Within DFT (r2SCAN), VWCr2 (Fm-3m) is found to have a volume of 13 Å³ per atom.